{"formula": "beta-MoGe2", "sg": "I4/mmm", "case": "La substituting for Mo, 1 in 9", "xc": "HSE", "energy of substitution [eV]": 3.0}
{"formula": "Ag8Au3", "case": "film, in (100) orientation,, ~9 Å thick ({510} of the parent cubic lattice), outermost Ag replaced by Pd", "xc": "r²SCAN", "electron work function [eV]": 4.5}
{"formula": "TiZr4Hf3N8", "sg": "R-3m", "case": "substitutional oxygen on the nitrogen site (next to 3 Hf and 3 Zr), on 1 of 16 sublattice sites", "xc": "r²SCAN", "N(E) within ~0.4 eV of E_F [states/eV per atom]": 0.339}
{"formula": "AgBa2Si", "sg": "R3m", "xc": "r²SCAN", "formation enthalpy [eV atom⁻¹]": -0.4}
{"formula": "InPt6Sc", "sg": "P4/mmm", "case": "substitutional germanium on the indium site, on 1 of 4 sublattice sites", "xc": "r²SCAN", "energy of substitution [eV]": 0.9}
{"formula": "GaPt7Ca2Si3", "sg": "I-4m2", "xc": "HISS", "N(E) within ~0.4 eV of E_F [states/eV per atom]": 0.196}
{"formula": "Y2MgS3", "sg": "I4/mmm", "case": "(110) face, slab thickness = 10.7 Å", "xc": "GGA-PBEsol", "N(E) within ~0.2 eV of E_F [states/eV per atom]": 0.354}
{"formula": "Pt2HfSe3Te3", "sg": "Cm", "case": "ultrathin sheet, 2-layer slab", "xc": "r²SCAN", "E_vac − E_CBM [eV]": 4.6}
{"formula": "face-centered cubic palladium", "case": "(111) face, slab thickness = 8.9 Å", "xc": "r²SCAN", "mean nearest-neighbour distance [angstrom]": 2.760, "film thickness (nucleus to nucleus) [angstrom]": 6.768, "shortest interatomic contact [angstrom]": 2.753}
{"formula": "BiNaK2", "sg": "P63/mmc", "case": "neutral sodium vacancy defect, calculated in a cell of 32 atoms", "xc": "r²SCAN", "calculated largest gap near E_F [eV]": 0.247, "calculated HOMO-LUMO gap [eV]": 0.000}
{"formula": "AlCu4Zr", "sg": "F-43m", "case": "substitutional cadmium on the aluminum site, dopant: Cd, 25%", "xc": "GGA-PBEsol", "N(E) within ~0.4 eV of E_F [states/eV per atom]": 0.472}
{"formula": "PtLuP", "sg": "P-6m2", "case": "(11-20) face, slab thickness = 10.1 Å", "xc": "HSE", "electron work function [eV]": 4.3}
{"formula": "CuCrBa4F12", "sg": "C2/m", "xc": "r2SCAN0", "calculated band-gap energy [eV]": 5.0}
{"formula": "GaAlNi2Zr8", "sg": "P422", "xc": "N12", "formation enthalpy [eV atom⁻¹]": -0.4}
{"formula": "Na2K3RbAs2", "sg": "P3m1", "case": "neutral sodium vacancy defect (site 2 of 2), calculated in a cell of 32 atoms", "xc": "LDA", "total magnetic moment per cell [Bohr magnetons]": 1, "largest local magnetic moment (spin contribution) [Bohr magnetons]": 0.300}
{"formula": "Al5Ga3As8", "sg": "Pmm2", "case": "substitutional zinc on the gallium site (site 2 of 2), on 1 of 6 sublattice sites", "xc": "rVV10", "calculated largest gap near E_F [eV]": 1.084, "calculated HOMO-LUMO gap [eV]": 0.000}
{"formula": "PoS2", "sg": "Fm-3m", "xc": "rSCAN", "N(E) within ~0.4 eV of E_F [states/eV per atom]": 0.231}
{"formula": "Y2HfPt3Si4", "sg": "P-4m2", "xc": "r²SCAN", "lattice constant a [angstrom]": 4.137, "cell parameter along the c axis [angstrom]": 10.55}
{"formula": "PtRh5Cr6", "sg": "Immm", "case": "(001) face, slab thickness = 16.7 Å", "xc": "r²SCAN", "N(E) within ~0.2 eV of E_F [states/eV per atom]": 1.011, "spin polarization near E_F [%]": 35.05, "largest local magnetic moment (spin contribution) [Bohr magnetons]": 3.431}
{"formula": "SnTi2NbS8", "sg": "C2", "case": "substitutional indium on the titanium site (site 1 of 2), on 1 of 8 sublattice sites", "xc": "HSE06+D3(BJ)", "energy of substitution [eV]": 2.9}
{"formula": "SnIn2ZnSr", "sg": "I4mm", "case": "(100) face, slab thickness = 9.5 Å", "xc": "GGA-PBEsol", "N(E) within ~0.2 eV of E_F [states/eV per atom]": 0.481}
{"formula": "Mg2NaRbP2", "sg": "P4mm", "xc": "ωB97X", "calculated largest gap near E_F [eV]": 6.193, "calculated HOMO-LUMO gap [eV]": 6.193}
{"formula": "titanium ditelluride", "sg": "P63mc", "case": "ultrathin sheet, 3-layer slab", "xc": "r2SCAN+D3(BJ)-ATM+SOC", "N(E) within ~0.2 eV of E_F [states/eV per atom]": 0.439}
{"formula": "Al4Co4RuSi", "sg": "Amm2", "xc": "GGA-PBEsol", "N(E) within ~0.4 eV of E_F [states/eV per atom]": 0.409, "mixing energy relative to RuCo4Al5 and RuCo4Si5 in the Cmmm structure [meV atom⁻¹]": -37.15}